First-principles data

Cs4KNaAt6 (space group C2/m) was studied in r2SCAN (remark: doubtful), where its hole mass (harmonic mean over directions) equals 1.355 m_e.
Within PBEsol, orthorhombic Ba4PCl5 (space group Immm, orthorhombic) (remark: doubtful) is found to have a hole mass (harmonic mean over directions) of 2.320 m_e.
Within vdW-DF3-opt2, CsCuC2 (space group P4/mmm) (remark: doubtful) is found to have a hole mass (harmonic mean over directions) of 0.767 m_e.
Within LDA, HfAuAl (space group F-43m) (remark: doubtful) is found to have a hole mass (harmonic mean over directions) of 0.254 m_e.
Al3PAs2 (space group P3m1) was studied in SCAN, where its hole mass (harmonic mean over directions) equals 0.298 m_e.
orthorhombic Ca2Nb2O7 (space group Cmc2_1, orthorhombic) was studied in PBEsol, where its hole mass (harmonic mean over directions) equals 1.836 m_e, its shear modulus (Hill average) equals 56.83 GPa, its Young's modulus (Hill average) equals 145.5 GPa, its Poisson's ratio (Hill average) equals 0.280 and its longitudinal speed of sound in a polycrystal equals 6.477 km/s.
rhombohedral PbGe4S2Se3 (space group R3m, rhombohedral) was studied in LDA (remark: doubtful: the gap is so narrow that the bands may be inverted), where its hole mass (harmonic mean over directions) equals 0.295 m_e.
Within LDA, tetragonal K2Mg2SbP (space group P4mm, tetragonal) (superlattice, 1/1 stacking) (remark: doubtful) is found to have a hole mass (harmonic mean over directions) of 0.559 m_e.